compound  space group  system  theory  remark  net spin moment [μB/atom]
Mn2IrCo2PdGa2  P-4m2  -  DFT (r2SCAN)  -  1.19
MoVPt2Se8  P2  -  vdW-DF-cx  -  0.08
FeCo4Ni4  I4/mmm  (001) surface, 6.9 Å film  rev-vdW-DF2  -  1.36
tetragonal barium manganese iron phosphide (BaMnFeP₂)  I4̄m2  -  DFT (r2SCAN)  -  1.09
rhombohedral cesium rhenium fluoride (CsReF₆)  R3̄  -  DFT (r2SCAN)  -  0.25
manganese gallium silicide (Mn₂Ga₂Si)  -  (0001) film, around 10 Å in thickness, indices relative to the ordered structure's axes, outermost Ga exchanged for Pb  WC  -  0.61
tetragonal intermetallic RhCo₂ (101) surface  P4/nmm  10.0 Å thick layer  DFT (PBEsol)  -  1.23
Fe8Al2Si  C2/m  (001) surface, 15.8 Å film  N12  -  1.19
monoclinic Li₂MnTeO₆  C2  -  hybrid DFT (HSE06)  -  0.30
tetragonal manganese tin telluride (MnSn₄Te₅)  I4  (110) slab, 13.8 Å thick layer  hybrid DFT (HSE06)  not the ground state  0.50
α-Sr₂VO₄ (100) surface  -  3.8 Å thick layer  r2SCAN+rVV10  -  0.14
Co2Pt  -  (110) film, about 7 Å thick ({100} on the underlying cubic axes), with Rh for the outermost Co  AM05  -  0.79
RuCo2Ni2Al5  Amm2  -  hybrid DFT (HSE06)  -  0.19
orthorhombic manganese copper germanide (MnCu₅Ge₂)  Amm2  -  DFT (r2SCAN)  not the ground state  0.50
tetragonal intermetallic Zr₂TiGa₂ (100) surface  P4/mbm  3.5 Å thick layer  r2SCAN+SOC  -  0.69
CoNi3Cu2  P-3m1  -  DFT (r2SCAN)  -  0.65
Pd3Ni5  Cmmm  -  DFT (r2SCAN)  -  0.62
tetragonal intermetallic Rh₂CoAl₃ (101) surface  P4/mmm  11.1 Å thick layer  HISS  -  0.15
tetragonal strontium copper tungstate (100) surface  I4/m  5.4 Å thick layer  hybrid DFT (HSE06)  -  0.10
triclinic barium iron carbide (Ba₃FeC₄)  P1̄  -  DFT (PBEsol)  -  0.12
platinum monoboride  -  (100) film, around 8 angstroms thick, outermost platinum swapped out for cobalt  DFT (PBEsol)  -  0.30
tetragonal intermetallic Np₂Pd₂In  P4/mbm  -  DFT (LDA)  not the ground state  1.52
Rb2MnI6  Fm-3m  (111) surface, 19.2 Å film  HISS  -  0.33
calcium manganese gallium germanide (Ca₃MnGa₃Ge₂)  -  (10-10) film, around 12 Å in thickness, indices relative to the ordered structure's axes, outermost Ca exchanged for Y  DFT (r2SCAN)  -  0.43
orthorhombic platinum nickel silicide (Pt₆Ni₅Si)  Cmmm  (010) slab, 5.8 Å thick layer  DFT (LDA)  -  0.33
orthorhombic ordered Mg₀.₅Zn₀.₅Mn₂Se₃  Amm2  -  DFT (r2SCAN)  -  1.67
tetragonal intermetallic RuCo₂CuAl₄ (100) surface  I4/mmm  3.9 Å thick layer  hybrid DFT (HSE06)  -  0.39
Fe2Pt3Ni  P4/mmm  (110) surface, 7.6 Å film  hybrid DFT (HSE06)  -  1.51
monoclinic intermetallic Co₃NiCu₁₀  C2  -  HISS  -  0.42
tetragonal intermetallic Ti₃FeIr₂ (110) surface  P4/mmm  6.2 Å thick layer  DFT (PBEsol)  -  0.10
MnPtNi4  P2/m  -  hybrid DFT (HSE06)  -  1.32
monoclinic intermetallic CoAg₃Cu₂  C2/m  -  hybrid DFT (HSE06)  -  0.33